Computed values

amorphous InGaZnO₄, In atom (bonded to 5 O; 3.65 Å from the defect) at interstitial H (charge +1; as a hydroxyl; nearest metals In at 2.6 Å, Ga at 2.7 Å, Zn at 2.7 Å, Zn at 2.8 Å and Ga at 3.0 Å) / r2SCAN (remark: not checked against measurements; a learned potential made the glass; without the cell's charged background, about 0.2 eV higher per unit of positive charge; with the core hole its sign may differ) / initial-state In 1s binding energy relative to the average for indium in the defect-free film: -0.01 eV / initial-state In 1s core-level shift (CLS) from the same atom's binding energy in the pristine structure: 0.06 eV